First-principles data

[GGA-PBEsol] Ca2AgZn5 (P21/m), neutral Ag interstitial, 32-atom cell, from the pure elements: formation enthalpy = 0.28 eV
[HSE06] SiO2 (Ibam), Zn substituting for Si (site 2 of 2), 1 in 12: a-axis lattice constant = 5.124 Å, lattice constant b = 10.86 Å, c = 9.010 Å, average of the 4 shortest interatomic distances from the doping site = 1.904 Å, volume change per atom = 2.340 %
[r²SCAN] Cu2GeTe3 (copper germanium telluride) (Fdd2, orthorhombic), V_Ge^{0}, 24-atom supercell: average nearest-neighbor outward relaxation at the defect site = -0.139 Å, max. displacement of host atoms = 0.241 Å
[HSE06] LaPdAuSn2 (P21/m, monoclinic), (0 1 0) face, film thickness 6.9 Å (remark: doubtful): density of electronic states g(E) within roughly 0.2 eV on either side of the Fermi level = 0.423 states/eV per atom
[r²SCAN+D4] KZnB3O6 (P-1), neutral Zn interstitial, 44-atom cell, from the pure elements: formation enthalpy = 2.52 eV
[r²SCAN] ZrTi3Au4 (P4mm, tetragonal), V_Ti^{0} (next to 6 Au, 6 Ti and 2 Zr), relative to the pure elements, supercell of 32 atoms: formation enthalpy = 2.74 eV
[r²SCAN-L] Ta10Ge7 (P-31m, trigonal), (10-11) face, film thickness 8.4 Å: WF = 3.94 eV
[GAM] Zr4Co (Ibam), (010) surface, 12.6 Å film: WF = 3.29 eV
[GGA-PBEsol] Co2Hf3Ge4 (C2/m), (010) surface, 7.9 Å film: total magnetic moment per atom = 0.13 Bohr magnetons per atom
[MS-PBEl] Nb4SeS (Imma) (remark: doubtful: it includes the strain energy of another functional's geometry): formation energy from the elements = -0.56 eV atom⁻¹
[MS-B86bl] La3CeCu2O8 (Amm2, orthorhombic) (remark: doubtful: it includes the strain energy of another functional's geometry): formation energy from the elements = -2.61 eV atom⁻¹
[vdW-DF3-opt1] D022 Al3Ti, Bi dopant on an Al site (site 2 of 2), 1-in-27 replacement (remark: doubtful: it includes the strain energy of another functional's geometry): ΔE_sub = 1.29 eV